Calculated properties

Crystal, Space group, System, Method, Mean density of states in a window of roughly ±0.2 eV centred on EF [states/eV per atom]
PtSeTe, No. 156, "2D slab, 3 layers", PBE+D3(BJ), 0.300